According to transition-state theory on r²SCAN-D4//PBE0-D3(BJ) with Lindemann falloff, the gas-phase reaction Al(N(CH3)2)2(dmap) → Al(CH3N(CH3)CH2CH(CH2)O)(N(CH3)2) + HN(CH3)2 (dmap: 1-dimethylamino-2-propoxide) (remark: the same calculation in ωB97M-V missed its lab check on main-group rates; the saddle lies below the separated products) has a log10 k(T, p) in s⁻¹ for T = 300 °C, p = 100 Pa, bath gas N2 of -6.8.
According to LAK on r²SCAN geometries, an O atom (bonded to 2 In and 1 Ga at 1.83 to 2.11 Å) (the higher in coupling of 2 such) in amorphous In-Ga oxide (In:Ga = 3:1) (defect-free, quenched sample 2) (remark: such values missed their lab check; a learned potential made the glass) has a C_Q(¹⁷O) of 5.25 MHz.
According to ωB97M-V/SMD//B3LYP-D4, the third transition state in the aqueous cleavage of the Si-N bond of Si(NH2)-NH at a corner of the cage Si4(NH)6, whose other corners bear H (a cluster model of silicon nitride) by F⁻ (3 further explicit waters, etchant at 1 mol/L, associative path; at this point: Si-N breaks) has a WBI(Si–N_leaving) of 0.18, an IAO atomic charge at the Si centre of 1.79 e and a leaving N atom charge (IAO) of -1.01 e.
At the ωB97M-V/SMD//B3LYP-D4 level, the aqueous cleavage of the Si-O bond of Si(OSiH3)2(SiH3)-OSiH3 (a cluster model of silicon's native oxide) by HF2⁻ (3 further explicit waters, etchant at 1 mol/L, associative path) (remark: this method missed its lab check) shows a G_rel of the reactant complex (RC) at 25 °C, with the infinitely separated reactants set to zero of 36.9 kJ mol⁻¹, a ΔG‡(TS1) vs. separated reactants (Si–F formation, 25 °C) of 43.2 kJ mol⁻¹, a relative Gibbs energy of the intermediate adduct (25 °C, separated reactants taken as zero) of 36.0 kJ mol⁻¹, a ΔG‡ of the second TS (Si–O scission with H transfer, 25 °C) measured from the separated reactants of 51.3 kJ mol⁻¹ and a relative Gibbs energy of the post-reaction complex (25 °C, separated reactants as zero) of 5.7 kJ mol⁻¹.